First-principles data

- Cl1 F3 Si1 (13-41) (space group R3m): r²SCAN+rVV10 surface energy 0.09 J/m2
- Ru2 Ta3 (space group R-3m): DFT (r2SCAN) shear modulus 99 GPa, Young's modulus 264 GPa
- K3CuO3 (space group P-1): r²SCAN+U bulk modulus 44 GPa
- Fe2 Ga1 (space group P6_222): DFT (r2SCAN) net magnetic moment 1.67 μB/atom